Calculated properties

r2SCAN meta-GGA predicts that N substituting for O (site 4 of 4) in HfSn3O8 in P2 (1 in 16) has a substitutional energy of 4.6 eV. DFT (PBEsol) gives a substitutional Hg impurity at the Zn site (HgZn) (site 2 of 2) in monoclinic ordered Cd0.4Zn0.6S in C2, monoclinic (1 in every 9 substituted) a substitutional energy of 1.3 eV. r²SCAN+rVV10 predicts that a substitutional In impurity at the Ag site (InAg) in tetragonal SrAg2GaSn in I4mm, tetragonal (1 in every 10 substituted) (remark: doubtful: it includes the strain energy of another functional's geometry) has a substitutional energy of -0.4 eV. DFT (PBEsol) predicts that a substitutional Hf impurity at the Zr site (HfZr) in tetragonal ScZr2Al in P4/mmm, tetragonal (1 in every 16 substituted) has a substitutional energy of 0.1 eV. PET-OMAD-S (machine-learned potential) gives a substitutional Zn impurity at the Cd site (ZnCd) in triclinic Pb2CdSn3S6 in P-1, triclinic (1 in every 4 substituted) a substitutional energy of 0.1 eV. HSE06 hybrid DFT predicts that a substitutional La impurity at the Y site (LaY) (next to 10 Ga and 3 Ni) in orthorhombic Y2RuNiGa4 in Amm2, orthorhombic (1 in every 8 substituted) has a substitutional energy of 0.4 eV. SOGGA predicts that Zr substituting for Np (site 2 of 2) in Np in P4/nmm (1 in 32) (remark: doubtful: it includes the strain energy of another functional's geometry) has a substitutional energy of 1.3 eV. HSE06 hybrid DFT predicts that a substitutional Pt impurity at the Au site (PtAu) in orthorhombic NbAu2 in Cmcm, orthorhombic (1 in every 24 substituted) (remark: doubtful) has a substitutional energy of -1.2 eV. r²SCAN+D3(BJ) gives a substitutional Cd impurity at the In site (CdIn) (site 3 of 3) in tetragonal In5Al2As7 in I-4m2, tetragonal (1 in every 10 substituted) (remark: doubtful: it includes the strain energy of another functional's geometry) a substitutional energy of 1.1 eV. DFT (PBEsol) gives Pt substituting for Ag in Y2RuAgC in P4/mmm (1 in 6) a substitutional energy of -1.0 eV. r2SCAN meta-GGA predicts that a substitutional Si impurity at the Al site (SiAl) in hexagonal Ti3Ir2NiAl3 in P-62m, hexagonal (1 in every 9 substituted) has a substitutional energy of -0.2 eV. MACE-MPA-0 (machine-learned potential) predicts that a substitutional Si impurity at the P site (SiP) in orthorhombic Ga6N3P2As in C222, orthorhombic (1 in every 4 substituted) has a substitutional energy of 1.5 eV. vdW-DF-cx predicts that a substitutional Ti impurity at the Cr site (TiCr) (site 2 of 2) in rhombohedral Cr2AlC (chromium aluminum carbide) in R3m, rhombohedral (1 in every 14 substituted) (remark: doubtful: it includes the strain energy of another functional's geometry) has a substitutional energy of -1.1 eV. DFT-LDA predicts that a substitutional C impurity at the N site (CN) (next to 6 Al) in trigonal YSc2Al3N6 in P-3m1, trigonal (1 in every 24 substituted) (remark: doubtful: it includes the strain energy of another functional's geometry) has a substitutional energy of 4.4 eV. r²SCAN+SOC predicts that Y substituting for Zr (15-fold site) in Zr3Pd2Zn7 in C2/m (1 in 9) (remark: doubtful: it includes the strain energy of another functional's geometry) has a substitutional energy of -0.1 eV. optB88-vdW gives Al substituting for Si (next to 2 Ni) in HfPt2NiSi4 in Pm (1 in 16) (remark: doubtful: it includes the strain energy of another functional's geometry) a substitutional energy of -0.5 eV. optB86b-vdW predicts that a substitutional Al impurity at the Si site (AlSi) (10-fold site) in orthorhombic MoSi2 (molybdenum disilicide) in Pnma, orthorhombic (1 in every 16 substituted) (remark: doubtful: it includes the strain energy of another functional's geometry) has a substitutional energy of 0.4 eV. DFT-LDA predicts that a substitutional In impurity at the Si site (InSi) in cubic barium disilicide (1 in every 16 substituted) (remark: doubtful: it includes the strain energy of another functional's geometry) has a substitutional energy of 0.2 eV. PET-OMat-S+D3(BJ) (machine-learned potential) predicts that a substitutional Hg impurity at the Zn site (HgZn) in monoclinic ordered ZnSnAs1.5Sb0.5 in C2, monoclinic (1 in every 8 substituted) has a substitutional energy of 0.7 eV. DFT-LDA gives a substitutional Bi impurity at the As site (BiAs) (site 2 of 3) in rhombohedral InGa6As7 in R3, rhombohedral (1 in every 14 substituted) (remark: doubtful: it includes the strain energy of another functional's geometry) a substitutional energy of 1.0 eV. rev-vdW-DF2 gives Sb substituting for Te in 2H-WTe2 in P63/mmc (1 in 16) a substitutional energy of 1.2 eV. HSE06 hybrid DFT predicts that Se substituting for As in B3As2Sb in I-4m2 (1 in 10) (remark: doubtful: it includes the strain energy of another functional's geometry) has a substitutional energy of 2.2 eV. rMS-RPBEl gives a substitutional Br impurity at the Se site (BrSe) in a sheet of Bi2S2Se (1 in every 7 substituted) (remark: doubtful: it includes the strain energy of another functional's geometry) a substitutional energy of 0.4 eV. PET-OMat-S (machine-learned potential) predicts that a substitutional Sb impurity at the As site (SbAs) in monoclinic RuAsP in P2/m, monoclinic (1 in every 8 substituted) has a substitutional energy of 0.8 eV. SevenNet-0 (machine-learned potential) gives a substitutional In impurity at the Hg site (InHg) in CsCl-type CaHg (1 in every 16 substituted) a substitutional energy of 0.1 eV. vdW-DF2 predicts that a substitutional Sc impurity at the Y site (ScY) (site 2 of 3) in monoclinic LaY5N6 in C2/m, monoclinic (1 in every 20 substituted) (remark: doubtful: it includes the strain energy of another functional's geometry) has a substitutional energy of 0.3 eV. DFT-LDA predicts that a substitutional Br impurity at the O site (BrO) in corundum-type gallium oxide (1 in every 24 substituted) (remark: doubtful: it includes the strain energy of another functional's geometry) has a substitutional energy of 7.2 eV. DFT-LDA predicts that a substitutional Ba impurity at the Rb site (BaRb) in tetragonal CsRbOsO4 in I-4, tetragonal (1 in every 4 substituted) (remark: doubtful: it includes the strain energy of another functional's geometry) has a substitutional energy of -1.9 eV. r²SCAN+rVV10 gives a substitutional Se impurity at the Ga site (SeGa) (site 1 of 2) in hexagonal gallium(III) sulfide (1 in every 12 substituted) a substitutional energy of 3.7 eV. r2SCAN meta-GGA predicts that Ag substituting for Mg in BaCaMg in I4mm (1 in 9) has a substitutional energy of -0.3 eV. SevenNet-l3i5 (machine-learned potential) predicts that a substitutional Si impurity at the Al site (SiAl) (4-fold site) in monoclinic MgInAlO4 in Cm, monoclinic (1 in every 4 substituted) has a substitutional energy of 1.9 eV. MACE-MPA-0 (machine-learned potential) gives a substitutional In impurity at the Sb site (InSb) (site 2 of 3) in hexagonal Sb2Te in P-3m1, trigonal (1 in every 24 substituted) (remark: doubtful: it includes the strain energy of another functional's geometry) a substitutional energy of -0.4 eV.